L21 Co₂NbGa by DFT-r2SCAN → unscreened free-carrier plasma energy ħω_p 3.10 eV, lowest plasmon energy ħω_pl 17.21 eV, fraction of incident sunlight absorbed by an opaque specimen 49 %, visible light transmission (VLT) through a 10 nm film 11 %, mean imaginary part of the interband dielectric function from 800 to 2500 nm 12
Ni₂HfSb (space group P6₃/mmc, no. 194) by DFT-r2SCAN → unscreened free-carrier plasma energy ħω_p 3.37 eV, smallest eigenvalue of the unscreened plasma frequency tensor 2.07 eV, lowest plasmon energy ħω_pl 15.25 eV, fraction of incident sunlight absorbed by an opaque specimen 51 %, visible light transmission (VLT) through a 10 nm film 25 %, spectral width of the indefinite-permittivity range 0.00 eV
HfZrGe (space group P-62m) by DFT-r2SCAN → unscreened free-carrier plasma energy ħω_p 2.91 eV, smallest eigenvalue of the unscreened plasma frequency tensor 1.90 eV, lowest plasmon energy ħω_pl 17.51 eV, fraction of incident sunlight absorbed by an opaque specimen 47 %, visible light transmission (VLT) through a 10 nm film 20 %, spectral width of the indefinite-permittivity range 0.00 eV
Ti₂MnCu (space group Fm3̄m, no. 225) by DFT-r2SCAN → unscreened free-carrier plasma energy ħω_p 4.37 eV, lowest plasmon energy ħω_pl 8.61 eV, −Re(ε)/Im(ε) at a wavelength of 633 nm 0.07, fraction of incident sunlight absorbed by an opaque specimen 41 %, visible light transmission (VLT) through a 10 nm film 23 %, mean imaginary part of the interband dielectric function from 800 to 2500 nm 39
Hf₃CSb (space group Cmcm, no. 63) by DFT-r2SCAN → unscreened free-carrier plasma energy ħω_p 3.41 eV, smallest eigenvalue of the unscreened plasma frequency tensor 2.55 eV, lowest plasmon energy ħω_pl 18.76 eV, fraction of incident sunlight absorbed by an opaque specimen 49 %, visible light transmission (VLT) through a 10 nm film 31 %, spectral width of the indefinite-permittivity range 0.00 eV
Ti₂O (space group Pnnm, no. 58) by DFT-r2SCAN → unscreened free-carrier plasma energy ħω_p 2.38 eV, smallest eigenvalue of the unscreened plasma frequency tensor 1.47 eV, lowest plasmon energy ħω_pl 6.83 eV, fraction of incident sunlight absorbed by an opaque specimen 47 %, visible light transmission (VLT) through a 10 nm film 21 %, spectral width of the indefinite-permittivity range 0.00 eV
Au₂Ga₂Al (space group P6₃/mmc, no. 194) by DFT-r2SCAN → unscreened free-carrier plasma energy ħω_p 6.98 eV, smallest eigenvalue of the unscreened plasma frequency tensor 5.24 eV, lowest plasmon energy ħω_pl 12.05 eV, fraction of incident sunlight absorbed by an opaque specimen 31 %, visible light transmission (VLT) through a 10 nm film 17 %, spectral width of the indefinite-permittivity range 0.12 eV
ScTi₃Ga₃ (space group P6₃/m, no. 176) by DFT-r2SCAN → unscreened free-carrier plasma energy ħω_p 1.91 eV, smallest eigenvalue of the unscreened plasma frequency tensor 1.36 eV, lowest plasmon energy ħω_pl 15.13 eV, fraction of incident sunlight absorbed by an opaque specimen 44 %, visible light transmission (VLT) through a 10 nm film 20 %, spectral width of the indefinite-permittivity range 0.00 eV
Y₂Ni₂Sn (space group P4/mbm, no. 127) by DFT-r2SCAN → unscreened free-carrier plasma energy ħω_p 3.93 eV, smallest eigenvalue of the unscreened plasma frequency tensor 3.07 eV, lowest plasmon energy ħω_pl 14.50 eV, −Re(ε)/Im(ε) at a wavelength of 633 nm 0.18, fraction of incident sunlight absorbed by an opaque specimen 41 %, visible light transmission (VLT) through a 10 nm film 26 %
TiMoB (space group Cmcm, no. 63) by DFT-r2SCAN → unscreened free-carrier plasma energy ħω_p 5.08 eV, smallest eigenvalue of the unscreened plasma frequency tensor 3.14 eV, lowest plasmon energy ħω_pl 10.12 eV, fraction of incident sunlight absorbed by an opaque specimen 41 %, visible light transmission (VLT) through a 10 nm film 17 %, spectral width of the indefinite-permittivity range 0.00 eV
Sr₂MgIn₇ (space group P4̄m2, no. 115) by DFT-r2SCAN → unscreened free-carrier plasma energy ħω_p 4.14 eV, smallest eigenvalue of the unscreened plasma frequency tensor 2.33 eV, lowest plasmon energy ħω_pl 11.02 eV, −Re(ε)/Im(ε) at a wavelength of 633 nm 0.11, fraction of incident sunlight absorbed by an opaque specimen 39 %, visible light transmission (VLT) through a 10 nm film 17 %
CoRh₃Zn₂ (space group P4/mmm, no. 123) by DFT-r2SCAN → unscreened free-carrier plasma energy ħω_p 5.41 eV, smallest eigenvalue of the unscreened plasma frequency tensor 4.80 eV, lowest plasmon energy ħω_pl 18.37 eV, −Re(ε)/Im(ε) at a wavelength of 633 nm 0.20, fraction of incident sunlight absorbed by an opaque specimen 36 %, visible light transmission (VLT) through a 10 nm film 20 %
Mg3NiIn3Ge2 (space group P-62m) by DFT-r2SCAN → unscreened free-carrier plasma energy ħω_p 4.19 eV, smallest eigenvalue of the unscreened plasma frequency tensor 3.19 eV, lowest plasmon energy ħω_pl 13.37 eV, −Re(ε)/Im(ε) at a wavelength of 633 nm 0.03, fraction of incident sunlight absorbed by an opaque specimen 36 %, visible light transmission (VLT) through a 10 nm film 11 %
AgAlSbS4 (space group Imma) by DFT-r2SCAN → unscreened free-carrier plasma energy ħω_p 2.35 eV, smallest eigenvalue of the unscreened plasma frequency tensor 1.94 eV, lowest plasmon energy ħω_pl 0.87 eV, transparency window width above the plasmon energy 0.10 eV, fraction of incident sunlight absorbed by an opaque specimen 74 %, visible light transmission (VLT) through a 10 nm film 70 %
La₂U₂Se₉ (space group Pmma, no. 51) by r2SCAN+rVV10 → unscreened free-carrier plasma energy ħω_p 3.39 eV, smallest eigenvalue of the unscreened plasma frequency tensor 0.17 eV, lowest plasmon energy ħω_pl 16.91 eV, fraction of incident sunlight absorbed by an opaque specimen 61 %, visible light transmission (VLT) through a 10 nm film 57 %, spectral width of the indefinite-permittivity range 0.37 eV
Ba₃Cu₂Ge₄ (space group C2/m, no. 12) by DFT-r2SCAN → unscreened free-carrier plasma energy ħω_p 2.69 eV, smallest eigenvalue of the unscreened plasma frequency tensor 1.51 eV, lowest plasmon energy ħω_pl 11.17 eV, fraction of incident sunlight absorbed by an opaque specimen 57 %, visible light transmission (VLT) through a 10 nm film 42 %, spectral width of the indefinite-permittivity range 0.00 eV